First-principles data

Within optB88-vdW//r2SCAN+rVV10, (cyclopentadienyl)tris(dimethylamido)hafnium adsorbed on a full inhibitor layer of pivalic acid (bound by tBuCOOH + NH2* → C5H9O2* + NH3; 3.4 per nm²) on non-crystalline Si3N4 with 4.3 surface NH2 and 4.3 surface NH per square nanometer (1.16 nm² cell) (remark: not checked against measurements; one patch of a glass that a learned potential made; the slab has a lower form) is found to have an adsorption energy of the intact molecule, negative when bound of -0.99 eV.